{"compound": "ZnGa2STe2Se", "space_group": "#1", "system": "biaxially strained by -0.8% in the (100) plane", "method": "DFT-PBEsol", "energy relative to the unstrained structure [meV per atom]": 0.756, "mean in-plane stress σ_∥ (positive = tensile) [GPa]": -0.591}
{"compound": "Li2O", "space_group": "P42/mnm", "system": "+1.5% uniaxial strain along [100], other dimensions held", "method": "PET-MAD-S 1.6 (machine-learned potential)", "energy relative to the unstrained structure [meV per atom]": 0.576, "uniaxial stress (tension positive) [GPa]": 1.349}
{"compound": "La6Cu3Ni", "space_group": "#38", "system": "uniaxial strain ∥ [010]: +1%, transverse dimensions constant", "method": "DFT-HSE06", "energy relative to the unstrained structure [meV per atom]": 0.547, "uniaxial stress (tension positive) [GPa]": 0.673}
{"compound": "CuBS2", "space_group": "#122", "system": "biaxially strained by +3% in the (110) plane", "method": "DFT-r2SCAN", "energy relative to the unstrained structure [meV per atom]": 19.57, "mean in-plane stress σ_∥ (positive = tensile) [GPa]": 7.117}
{"compound": "Lu2O2Te", "space_group": "#164", "system": "ε_biax = +1% in the (10-10) plane, all other strains zero", "method": "DFT-PBEsol", "energy relative to the unstrained structure [meV per atom]": 2.861, "mean in-plane stress σ_∥ (positive = tensile) [GPa]": 2.574}
{"compound": "ZrCuSn", "space_group": "P63mc", "system": "+1% biaxial strain in the (0001) plane", "method": "PET-OMAD-S (machine-learned potential)", "energy relative to the unstrained structure [meV per atom]": 2.570, "mean in-plane stress σ_∥ (positive = tensile) [GPa]": 2.226}
{"compound": "AlRhF6", "space_group": "#148", "system": "-3% axial strain in the [1-100] direction", "method": "DFT-PBEsol", "energy relative to the unstrained structure [meV per atom]": 2.158, "uniaxial stress (tension positive) [GPa]": -2.082}
{"compound": "Y2ScInN4", "space_group": "Cmmm", "system": "-1% uniaxial strain along [010]", "method": "DFT-PBEsol", "energy relative to the unstrained structure [meV per atom]": 1.079, "uniaxial stress (tension positive) [GPa]": -2.516}
{"compound": "TaInS2", "space_group": "P-6m2", "system": "+2.4% uniaxial strain along [0001]", "method": "TM", "remark": "doubtful", "energy relative to the unstrained structure [meV per atom]": 5.168}
{"compound": "MgCdZn2Se2S2", "space_group": "#5", "system": "ε_biax = -2.25% in the (001) plane, all other strains zero", "method": "DFT-r2SCAN", "energy relative to the unstrained structure [meV per atom]": 10.75, "mean in-plane stress σ_∥ (positive = tensile) [GPa]": -3.437}
{"compound": "Ga2Al2As3Sb", "space_group": "#35", "system": "+1% axial strain in the [010] direction", "method": "MACE-MPA-0 (machine-learned potential)", "energy relative to the unstrained structure [meV per atom]": 0.590, "uniaxial stress (tension positive) [GPa]": 0.759}
{"compound": "B19 MoIr", "system": "-2% axial strain in the [001] direction", "method": "MACE-MPA-0 (machine-learned potential)", "energy relative to the unstrained structure [meV per atom]": 9.623, "uniaxial stress (tension positive) [GPa]": -10.49}
{"compound": "open-framework Si (Si24)", "system": "-1.6% axial strain in the [010] direction", "method": "spline MEAM (force field)", "energy relative to the unstrained structure [meV per atom]": 3.789, "uniaxial stress (tension positive) [GPa]": -3.533}
{"compound": "ZrSi2CGe2", "space_group": "#44", "system": "biaxially strained by +3% in the (100) plane", "method": "DFT-r2SCAN", "remark": "doubtful", "energy relative to the unstrained structure [meV per atom]": 21.54}
{"compound": "SrCa5O6", "space_group": "C2/m", "system": "-0.5% biaxial strain in the (001) plane", "method": "DFT-r2SCAN", "energy relative to the unstrained structure [meV per atom]": 0.534, "mean in-plane stress σ_∥ (positive = tensile) [GPa]": -1.198}
{"compound": "rhombohedral LaFeO3", "system": "biaxially strained by +1.2% in the (0001) plane", "method": "MACE-MPA-0 (machine-learned potential)", "energy relative to the unstrained structure [meV per atom]": 3.883, "mean in-plane stress σ_∥ (positive = tensile) [GPa]": 4.069}